DFT results

According to DFT (PBEsol), Zr2CN (space group P-3m1) has an electronic DOS in a window of about ±0.4 eV centered on the Fermi energy of 0.235 states/eV per atom.
At the PBE+D3 level, hexagonal Li9Sn4 (space group P6_3/mmc) (+1.6% biaxial strain in the (0001) plane, other dimensions held) shows an electronic DOS in a window of about ±0.4 eV centered on the Fermi energy of 0.238 states/eV per atom.